First-principles data

When the reaction HCl* → Cl* + H* on Si-terminated C54-TiSi2(111) precovered with 10.3 Cl per nm² (1.36 nm² cell) is calculated with r2SCAN+rVV10//rev-vdW-DF2 (remark: the same calculation in rev-vdW-DF2 missed its lab check on clean surfaces' barriers; the layer has a lower arrangement that the search missed; the surface itself rearranges; counts from the reactant's rearranged layer; may include a further rebuilding of the surface; the saddle is mainly another motion than the bond's breaking), the transition-state energy referenced to the vapour-phase reactant is 0.46 eV and the ΔΔE_TS (covered − clean, each vs. gas phase) is 0.61 eV.

When Mg,O-codoped wurtzite Al0.75Sc0.25N with 2.08% of the cation sites occupied by Mg and 2.08% of the anion sites by O (σ = 0, single SQS configuration, Al35Sc12MgN47O) is calculated with DFT-PBEsol, the static dielectric constant perpendicular to c at fixed strain is 9.59 and the c-axis static dielectric constant, strain-clamped is 12.84.

We ran DFT (r2SCAN) on an O atom (neighbours Ga at 1.87 Å (which has 4 O), Zn at 1.95 Å (4 O), Zn at 1.97 Å (3 O); 2.95 Å from the defect) at an O vacancy (charge +1; the missing O was bonded to 1 Ga and 2 Zn; nearest metals Zn at 1.5 Å, Zn at 1.8 Å, Ga at 2.9 Å, Zn at 3.0 Å and Zn at 3.5 Å) in amorphous Ga-Zn oxide (Ga:Zn = 1:5) (remark: a learned potential made the glass; it may ionize in a larger cell; this form is never the stable one in HSE06) and found that its integrated s spin density within the atom's PAW sphere is 0.017 electrons and its p-orbital spin population in the atom's PAW sphere is 0.050 electrons.

We ran optB88-vdW//rev-vdW-DF2 on the reaction NH3* + Cl* → NH2* + HCl* on Si-terminated NiSi2(111) (remark: the same calculation in rev-vdW-DF2 missed its lab check; a lower minimum lies just before the saddle; the top lies below the separated reactants or products) and found that its E_a relative to separately adsorbed reactants is 1.03 eV.